Calculated properties

HISS run on H interstitial near the m-HfO2(001)/a-SiO2 interface, 3.4 Å inside a-SiO2 from interface 2, coordinated by 1 O (q = +1) or 1 Si (q = -1) (remark: one site in one model; a metastable level in HSE06; its depth differs with its charge; the same calculation in HSE06 missed its lab check) finished: transition level above valence band of monoclinic HfO2 (+1/0) = 6.16 eV